Compound & Space group & Functional & Bulk modulus B0 [GPa] \\
\hline
CaSnSeO6 & P312 & PBEsol & 108 \\
Cd7ZnS7Se & R3m & SevenNet-l3i5 (machine-learned potential) & 54 \\